When a neutral Ag-on-Se antisite in AgCu2SbSe4 (space group I-42m) (32-atom cell, from the pure elements) is calculated with DFT-PBEsol, the E_f is 1.18 eV. When a neutral N vacancy (next to 6 Ta) in Ta2MoN3 (space group P-6m2) (24-atom cell, from the pure elements) is calculated with DFT (LDA) (remark: doubtful: it includes the strain energy of another functional's geometry), the E_f is 4.83 eV. When neutral antisite Cd on the Pb sublattice (Cd_Pb) (site 4 of 4) in CdPb4Se2Te3 (space group No. 8) (relative to the pure elements, supercell of 30 atoms) is calculated with r²SCAN+SOC (remark: doubtful: it includes the strain energy of another functional's geometry), the E_f is 0.01 eV. We ran DFT-PBEsol on a neutral missing W atom (V_W) in ZnRu2W (space group No. 225) (relative to the pure elements, supercell of 32 atoms) and found that its E_f is 3.79 eV. When a neutral missing Ta atom (V_Ta) (next to 4 Ta and 4 Ti) in Ta3Ti (space group No. 123) (titanium-rich, 32 atoms/cell) is calculated with DFT (r2SCAN), the E_f is 2.58 eV. We ran PET-MAD-S 1.6 (machine-learned potential) on a neutral Te-on-Cd antisite (site 2 of 6) in Cd6S2SeTe3 (space group P3m1) (36-atom cell, from the pure elements) and found that its E_f is 3.10 eV. We ran DFT-PBEsol on a neutral Sb vacancy in La5Sb3Br (space group P63/mcm) (36-atom cell, from the pure elements) and found that its E_f is 4.09 eV. We ran r²SCAN+D3(BJ)-ATM on neutral antisite Zn on the Au sublattice (Zn_Au) in ZnAuRbS2 (space group No. 67) (relative to the pure elements, supercell of 30 atoms) and found that its E_f is 1.12 eV. We ran SevenNet-0 (machine-learned potential) on a neutral missing Ni atom (V_Ni) (8-fold site) in Ga2Ni4Y2Sr (space group No. 12) (relative to the pure elements, supercell of 27 atoms) and found that its E_f is 0.74 eV. When a neutral missing Li atom (V_Li) in TaLi3O4 (space group No. 217) (relative to the pure elements, supercell of 32 atoms) is calculated with DFT (r2SCAN), the E_f is 5.45 eV. When a neutral missing Ba atom (V_Ba) in BaSb2P (space group No. 12) (relative to the pure elements, supercell of 32 atoms) is calculated with vdW-DF2 (remark: doubtful: it includes the strain energy of another functional's geometry), the E_f is 3.26 eV. We ran PET-OMAD-S (machine-learned potential) on a neutral missing Sn atom (V_Sn) in a sheet of SnInSe3 (relative to the pure elements, supercell of 30 atoms) and found that its E_f is 1.17 eV. We ran MS1 on a neutral O vacancy (next to 1 Ge, 1 Hf and 1 Sn) in HfSnGe2O8 (space group C2/m) (36-atom cell, from the pure elements) (remark: doubtful: it includes the strain energy of another functional's geometry) and found that its E_f is 4.19 eV. We ran MACE-MPA-0 (machine-learned potential) on a neutral missing Pd atom (V_Pd) (site 1 of 5) in Pd14MnMg (space group No. 123) (relative to the pure elements, supercell of 32 atoms) and found that its E_f is 1.31 eV. When neutral antisite Mn on the Ti sublattice (Mn_Ti) in SnCoMnTi (space group No. 216) (relative to the pure elements, supercell of 32 atoms) is calculated with r²SCAN+rVV10 (remark: doubtful: the cells may be in different spin or electronic states, so their differences needn't come from the stated change), the E_f is 1.14 eV. We ran MACE-MPA-0 (machine-learned potential) on neutral antisite Y on the Sb sublattice (Y_Sb) (site 2 of 3) in Y6AsSb5 (space group No. 12) (relative to the pure elements, supercell of 36 atoms) and found that its E_f is 3.99 eV. We ran r²SCAN+rVV10 on a neutral missing Ti atom (V_Ti) (14-fold site) in Al2NiTi6 (space group No. 189) (relative to the pure elements, supercell of 27 atoms) (remark: doubtful: it includes the strain energy of another functional's geometry) and found that its E_f is 3.14 eV. When a neutral H interstitial defect (H_i) in Au4Tl2S3 (space group No. 59) (relative to the pure elements, supercell of 36 atoms) is calculated with DFT (LDA) (remark: doubtful: it includes the strain energy of another functional's geometry), the E_f is 0.91 eV. When neutral antisite In on the Sc sublattice (In_Sc) in In3Sc2 (space group No. 83) (scandium-rich, 30 atoms/cell) is calculated with PET-OMat-S (machine-learned potential), the E_f is 1.93 eV. When a neutral missing S atom (V_S) in Cd3S2Se (space group No. 71) (relative to the pure elements, supercell of 30 atoms) is calculated with DFT (LDA) (remark: doubtful: it includes the strain energy of another functional's geometry), the E_f is 1.83 eV. We ran PET-OMAD-S (machine-learned potential) on a neutral Al self-interstitial (Al_i) in AlLa2Si (space group No. 38) (relative to the pure elements, supercell of 48 atoms) and found that its E_f is 0.79 eV. We ran DFT (LDA) on a neutral Ni vacancy in TiCo2NiSi5 (space group P3m1) (36-atom cell, from the pure elements) (remark: doubtful: it includes the strain energy of another functional's geometry) and found that its E_f is 2.91 eV. We ran MACE-MPA-0 (machine-learned potential) on a neutral missing Sr atom (V_Sr) (12-fold site) in ZnSr2Ba (space group No. 99) (relative to the pure elements, supercell of 32 atoms) and found that its E_f is 0.68 eV. When a neutral missing Rh atom (V_Rh) in Rh3ScB4 (space group No. 176) (relative to the pure elements, supercell of 32 atoms) is calculated with DFT (r2SCAN), the E_f is 3.45 eV.